Simulation summary

Formula & Space group & System & Functional & Remark & γ$_{surf}$ [J m⁻²] & lab value \\
\hline
Cu2Sb-type manganese aluminum germanide & - & (100) facet, d$_{slab}$ = 9.6 Å & optB86b-vdW & doubtful: it includes the strain energy of another functional's geometry & 1.65 & - \\
trigonal ordered Cd$_{0.5}$Zn$_{0.5}$Se & P3m1 & (11$\bar{2}$0) facet, d$_{slab}$ = 4.1 Å & SevenNet-0+D3(BJ) (machine-learned potential) & - & 0.39 & - \\
InGaN2 & Cm & (010) surface, 5.1 Å film & SevenNet-l3i5 (machine-learned potential) & - & 1.28 & - \\
orthorhombic Cs$_{2}$SnBr$_{2}$I$_{4}$ & Imm2 & (110) facet, d$_{slab}$ = 13.2 Å & PET-OMat-S (machine-learned potential) & - & 0.02 & - \\
rhombohedral germanium carbide & R$\bar{3}$m & (11$\bar{2}$0) facet, d$_{slab}$ = 13.0 Å & PBEsol & doubtful: it includes the strain energy of another functional's geometry & 1.52 & - \\
Hg3ZnSe2Te2 & Cm & (010) surface, 6.6 Å film & r2SCAN+rVV10 & doubtful: it includes the strain energy of another functional's geometry & 0.31 & - \\
orthorhombic ordered NiGe$_{0.5}$Si$_{0.5}$ & Pmn2$_{1}$ & (100) facet, d$_{slab}$ = 10.2 Å & optB88-vdW & doubtful: it includes the strain energy of another functional's geometry & 1.79 & - \\
α-zirconium monosilicide & - & (100) facet, d$_{slab}$ = 10.5 Å & PBE & - & 2.32 & - \\
monoclinic WCrSi$_{4}$ & C2/m & (100) facet, d$_{slab}$ = 15.3 Å & PBEsol & doubtful & 2.66 & - \\
MgPbCSe & R3m & (11-20) surface, 3.9 Å film & PET-OMat-S (machine-learned potential) & - & 0.37 & - \\
tetragonal magnesium tantalate & P4$_{2}$/mnm & (001) facet, d$_{slab}$ = 13.8 Å & PBE & doubtful: it includes the strain energy of another functional's geometry & 1.98 & - \\
rhombohedral Cd$_{2}$NF & R$\bar{3}$m & (11$\bar{2}$0) facet, d$_{slab}$ = 5.2 Å & PBEsol & - & 1.07 & - \\
monoclinic RuCoSi$_{2}$ & P2$_{1}$ & (100) facet, d$_{slab}$ = 4.6 Å & PET-OMat-S (machine-learned potential) & - & 2.41 & - \\
chalcopyrite copper gallium sulfide & - & (110) facet, d$_{slab}$ = 5.6 Å & PET-OMat-S (machine-learned potential) & - & 0.41 & - \\
In3AlP4 & Cm & (010) surface, 4.1 Å film & SevenNet-l3i5 (machine-learned potential) & - & 0.53 & - \\
rhombohedral Li$_{2}$SbNbO$_{6}$ & R$\bar{3}$ & (11$\bar{2}$0) facet, d$_{slab}$ = 7.8 Å & MACE-MPA-0 (machine-learned potential) & - & 1.05 & - \\
orthorhombic MoPtNi & Imm2 & (100) facet, d$_{slab}$ = 4.0 Å & LDA & doubtful: it includes the strain energy of another functional's geometry & 3.13 & - \\
rhombohedral GST124 & R$\bar{3}$m & (10$\bar{1}$1) facet, d$_{slab}$ = 11.0 Å & PW91 & doubtful: it includes the strain energy of another functional's geometry & 0.26 & - \\
tetragonal RhCo$_{2}$Pt$_{3}$ & P4/mmm & (101) facet, d$_{slab}$ = 10.6 Å & PET-OMat-S (machine-learned potential) & - & 2.13 & - \\
tetragonal silica & I4$_{1}$/amd & (100) facet, d$_{slab}$ = 3.5 Å & non-SCC DFTB (tight binding) & - & 0.87 & SiO2 (amorphous): mean surface energy 0.259 J/m² (296 K, heat of solution) \\
orthorhombic ordered Hf$_{0.5}$Zr$_{0.5}$Si & Pmc2$_{1}$ & (010) facet, d$_{slab}$ = 15.9 Å & PBE & - & 2.27 & - \\
hexagonal cesium & P6$_{3}$/mmc & (0001) facet, d$_{slab}$ = 4.4 Å & LDA & - & 0.08 & - \\
orthorhombic platinum monogermanide & - & (100) facet, d$_{slab}$ = 11.4 Å & PBE & doubtful: it includes the strain energy of another functional's geometry & 1.23 & - \\
monoclinic CuInF$_{4}$ & C2/m & (100) facet, d$_{slab}$ = 3.4 Å & PBEsol & - & 0.84 & - \\
monoclinic AuTeI & P2$_{1}$/c & (001) facet, d$_{slab}$ = 7.1 Å & PBE & doubtful: it includes the strain energy of another functional's geometry & 0.12 & - \\
LaSO & Cmce & (110) surface, 5.4 Å film & LDA & - & 1.19 & - \\
trigonal Hf$_{2}$CN & P$\bar{3}$m1 & (10$\bar{1}$0) facet, d$_{slab}$ = 8.2 Å & PBEsol & - & 2.77 & - \\
tetragonal InGa$_{2}$B$_{2}$P$_{5}$ & I$\bar{4}$m2 & (100) facet, d$_{slab}$ = 5.4 Å & MACE-MPA-0 (machine-learned potential) & - & 0.62 & - \\
trigonal NiCo$_{2}$SiGe & P3m1 & (11$\bar{2}$0) facet, d$_{slab}$ = 5.7 Å & PBEsol & - & 2.00 & - \\
Zr4CN3 & C2/m & (010) surface, 6.5 Å film & SevenNet-0 (machine-learned potential) & - & 2.25 & - \\
monoclinic Cu$_{2}$Zn & C2/m & (100) facet, d$_{slab}$ = 3.9 Å & LDA & doubtful: it includes the strain energy of another functional's geometry & 1.69 & - \\
orthorhombic WGeSi & Cmmm & (100) facet, d$_{slab}$ = 7.0 Å & r2SCAN & doubtful: it includes the strain energy of another functional's geometry & 2.06 & - \\